Task: estimate the B2GP-PLYP-D3(BJ)//ωB97X-D3(BJ) result for the gas-phase EI fragmentation SbOBr2 + e⁻ → [SbOBr]⁺ + Br + 2e⁻ (remark: not checked against measurements).
Answer: 0 K thermochemical limit for the reaction 10.92 eV

Task: estimate the B2GP-PLYP-D3(BJ)//ωB97X-D3(BJ) result for the gas-phase dissociative ionization e⁻ + SnCl(OH)3 → SnCl(OH)2⁺ + OH + 2 e⁻ (remark: not checked against measurements).
Answer: 0 K thermochemical limit for the reaction 11.94 eV

Q: What does ωB97M-V//ωB97X-D3(BJ) give for the reaction CH2FCF3(g) + e⁻ → CF3CH2⁻(g) + F(g) (parent molecule: 1,1,1,2-tetrafluoroethane) (remark: not checked against measurements)?
A: The 0 K thermochemical limit for the reaction is 3.24 eV.

Task: estimate the PBE0-D3(BJ)//ωB97X-D3(BJ) result for the electron-induced breakup of a free Ru(OH) molecule into atomic ruthenium, the OH⁺ cation and 2 outgoing electrons (remark: not checked against measurements; an atom's spin-orbit lowering may be too small).
Answer: 0 K thermochemical limit for the reaction 16.15 eV

Q: What does ωB97M-V//ωB97X-D3(BJ) give for the electron-induced ion-pair dissociation of gaseous SiCl3(OSiH3) into the SiCl3⁻ anion and a rearranged SiH3O⁺ cation (remark: not checked against measurements)?
A: The 0 K thermochemical limit for the reaction is 8.90 eV.

Q: What does CCSD(T)//ωB97X-D3(BJ) give for the electron-impact fragmentation of B(SiH3)Cl2 gas into the cation B(SiH3)Cl⁺ and the atomic anion Cl⁻ (remark: not checked against measurements)?
A: The 0 K thermochemical limit for the reaction is 8.33 eV.

Task: estimate the ωB97M-V//ωB97X-D3(BJ) result for the gas-phase ion-pair formation e⁻ + MoCl5(NHtBu) → MoCl5⁻ + NHtBu⁺ (rearranged) + e⁻ (remark: not checked against measurements; far from the other functionals; the neutral has a lower form).
Answer: 0 K thermochemical limit for the reaction 1.70 eV

Task: estimate the B2GP-PLYP-D3(BJ)//ωB97X-D3(BJ) result for the gas-phase dissociative ionization e⁻ + CrO2HEt → CrO2H + C2H5⁺ + 2 e⁻ (remark: not checked against measurements; the double hybrid and the other functionals disagree; spin-contaminated).
Answer: 0 K thermochemical limit for the reaction 12.96 eV